Crystal & Symmetry & Case & Functional & Remark & Result \\
\hline
wurtzite GaN with La on 33.3% of the cation sites & - & (0001) film at -3% biaxial strain, one quasi-random Ga32La16N48 cell & DFT (LDA) & not checked against measurements & lattice constant a 3.293 Å; c lattice parameter 5.615 Å \\
clean Ru(0001) surface & - & (cyclopentadienyl)tris(dimethylamido)hafnium adsorbed on a full inhibitor layer of isopropanol (bound by iPrOH → C3H7O* + ½ H2; 3.8 per nm²), less one molecule per cell,, A = 1.57 nm² per cell & r2SCAN+rVV10 & not checked against measurements & molecular adsorption energy (negative if bound) -1.46 eV \\
HfZrO₄ & Pc & Pt(Hf), ordered phase of the alloy, minimum-energy defect configuration at each q & DD-r2SCAN & not checked against measurements & Ω_rel for q = -1 with EF at the valence-band maximum 1.6 Å^3; trace of the relaxation volume tensor for q = -1, EF at the CBM -0.5 Å^3 \\
clean Cu(111) surface & - & reaction [C4H9S]* + HfCl4 → Cl* + [C4H9S]HfCl3 at a full inhibitor layer of butanethiol (bound by BuSH → C4H9S* + ½ H2; 6.1 per nm²), A = 1.48 nm² per cell & r2SCAN+rVV10 & not checked against measurements; from a constrained structure, not a true saddle & ETS relative to the separated reactants 3.28 eV; activation energy from the adsorbed state 3.58 eV \\
the gas-phase dissociative electron attachment e⁻ + Ge(OH)2 → Ge(OH) + OH⁻ & - & - & ωB97M-V//ωB97X-D3(BJ) & not checked against measurements & Eth (thermochemical, 0 K) 2.81 eV \\
electron-impact fragmentation of CoF(CO)₂ gas into the anion CoF(CO)⁻ and the cation CO⁺ & - & - & CCSD(T)//ωB97X-D3(BJ) & not checked against measurements & Eth (thermochemical, 0 K) 13.12 eV \\
H-covered Ge(001)-2×1, with one C atom as the first atom's partner in its dimer & - & reaction H* + H* → H2(g) (recombinative desorption) at neighbouring atoms of two dimers in one row (Ge-H and Ge-H), 2.56 nm² cell & transition-state theory on HSE06-D3(BJ)//r2SCAN+rVV10 & r2SCAN+rVV10 missed its lab check on barriers & log10 of the rate constant in s⁻¹ at 300 °C -1.9; log10 of the rate constant in s⁻¹ at 400 °C 0.4; log10 of the rate constant in s⁻¹ at 500 °C 2.0 \\
*RhCl(PF₃)₂ → *Rh(PF₃)₂ + *Cl on Rh(111) predosed with chlorine to 2.5 atoms nm⁻² & - & in-plane cell area 1.57 nm² & harmonic transition-state theory on RPBE//rev-vdW-DF2 & it may split as it lands; may be too fast, as any rise to the separated fragments isn't counted & 200 °C forward rate constant, log10(k/s⁻¹) 12.3; 300 °C forward rate constant, log10(k/s⁻¹) 12.4; 400 °C forward rate constant, log10(k/s⁻¹) 12.4 \\
reduced-density amorphous InGaZnO₄ (ρ = 4.75 g cm⁻³) & - & In atom (neighbours O at 2.05, 2.10, 2.13, 2.13 and 2.25 Å; nearest metal Ga at 2.86 Å; 2.65 Å from the defect) at interstitial H (charge +1; as a hydroxyl; nearest metals In at 2.5 Å, In at 2.6 Å, In at 2.7 Å, Zn at 2.9 Å and Ga at 3.2 Å) & DFT (r2SCAN) & such values missed their lab check, which had only other elements; a learned potential made the glass & C_Q (e²qQ/h) of ¹¹⁵In 312 MHz; electric-field-gradient (EFG) asymmetry η 0.39 \\
clean W(110) surface & - & reaction HfCp(NMe2)3 → C11H22HfN3* + H* (by C-H scission; HfCp(NMe2)3 = (cyclopentadienyl)tris(dimethylamido)hafnium) at a full inhibitor layer of pyridine (bound by pyridine → C5H4N* + ½ H2; 4.7 per nm²), lateral cell area 1.48 nm², under 10 Pa of gas & transition-state theory on optB88-vdW//r2SCAN+rVV10 & not checked against measurements; a product has no bond to the surface, and might desorb; assumes that the H is carried off; with estimated vibrations & lg(r_net / s⁻¹) per site, competing pathways excluded, T = 150 °C -33.4; lg(r_net / s⁻¹) per site, competing pathways excluded, T = 250 °C -28.4; lg(r_net / s⁻¹) per site, competing pathways excluded, T = 350 °C -24.9 \\
monoclinic ZrO₂ & - & Cu(Zr), charge 0, spin 1/2, about C1 symmetry, nucleus: Zr with 7 O at 2.05 to 2.28 Å, 2.11 Å from the atom with the most spin & hybrid DFT (HSE06) & - & integrated spin magnetization in the atom's Voronoi volume -0.009 electrons; s-orbital spin population in the atom's PAW sphere -0.003 electrons; integrated p spin density inside the atomic PAW sphere -0.001 electrons; d contribution to the site's PAW-sphere spin magnetisation -0.009 electrons; f-projected spin magnetization within the atom's PAW sphere 0.001 electrons \\
MgIn₃ & Pm3̄m & monocrystalline with (001) top facet, current flow in the plane of that facet and normal to [100], zero surface specularity & r2SCAN + a Boltzmann size-effect model & not checked against measurements; its bulk resistivity comes from a calculation that missed its lab check & ρ(295 K) of a square wire, w = h = 5 nm 27.5 μΩ cm; ρ(295 K) of a square wire, w = h = 10 nm 17.5 μΩ cm; ρ(295 K) of a square wire, w = h = 20 nm 12.5 μΩ cm \\
gaseous FeOCl2⁺ & - & sextet, rearranged, cation of: dichlorooxoiron & ωB97X-D3(BJ) & - & distance between Fe and O 1.810 Å; shortest Fe–Cl distance 2.054 Å \\
gaseous Ru(NMe2)2⁻ & - & anion of: bis(dimethylamido)ruthenium & ωB97M-V//ωB97X-D3(BJ) & a ground state's spin is unsure & spin multiplicity of the ground state 4 \\
Sn substituting for S in free-standing monolayer 1T-SnS₂ & - & - & r2SCAN+rVV10 with spin–orbit coupling & the same atoms are lower as another defect; such values missed their lab check & (2+/+) level relative to the valence band maximum 0.37 eV; (2+/+) level's depth below the conduction band minimum 1.58 eV; (+2/+1) transition level referenced to vacuum -6.74 eV; (+/0) level relative to the valence band maximum 1.04 eV; donor ionization energy (+/0) 0.92 eV; (+1/0) transition level referenced to vacuum -6.08 eV \\
MgAl₂O₄ spinel & Fd3̄m & La(Al) & hybrid DFT (HSE06) & - & no-phonon line energy for electron trapping by the defect in charge state +1 6.67 eV; Franck–Condon relaxation energy on electron trapping by the +1 charge state 0.88 eV; avg. phonon energy (e⁻ capture at q = +1) 75 meV; lower bound on the HR factor for electron capture at charge +1 11.7; classical electron capture barrier ΔEb (initial charge +1) 9.47 eV; emission maximum assuming radiative electron capture by a center of charge +1 5.79 eV \\